Computed values

Task: estimate the HSE06 result for the Ga2In2STe3(11-20) surface in R3m, rhombohedral (slab thickness = 6.2 Å).
Answer: calculated band gap 0.78 eV

Task: estimate the HSEsol result for the Ni3Co2(110) surface in I4/mmm, tetragonal (slab thickness = 6.9 Å).
Answer: calculated band gap 0.00 eV

Q: What does HISS+SOC give for Rb2AuCuTe2 in C2/m?
A: The calculated band gap is 2.21 eV.

Q: What does r²SCAN give for Zn4Ca3 in Immm, orthorhombic?
A: The calculated band gap is 0.00 eV.

Q: What does HSE06 give for the (001) surface of Zr2TiN2 in C2/m (11.3 Å film)?
A: The calculated band gap is 0.00 eV.

Task: estimate the HISS result for the (110) surface of Hf5Co4Zn in P4/mmm (6.7 Å film).
Answer: calculated band gap 0.00 eV

Q: What does TASK give for Pb4MgS2Se3 in R3m, rhombohedral?
A: The calculated band gap is 1.29 eV.

Q: What does mBEEF give for the (100) surface of Gd2S3-type Sc2O3 in Pnma (5.6 Å film)?
A: The calculated band gap is 4.06 eV.
Experimentally, bulk Sc2O3 (cubic, Ia-3) has a band gap of 6.0 eV.

Task: estimate the r²SCAN result for Pb7SnS2Se2Te4 in I4mm, tetragonal (remark: doubtful: the gap is so narrow that the bands may be crossed or inverted).
Answer: calculated band gap 0.09 eV

Q: What does WC give for Ga2Zr2Ti in P4/mbm, tetragonal?
A: The calculated band gap is 0.00 eV.

Task: estimate the LDA result for HfNH in F-43m, cubic.
Answer: calculated band gap 1.85 eV

Q: What does SCAN+rVV10 give for HfTiVTa2C5 in Pm?
A: The calculated band gap is 0.00 eV.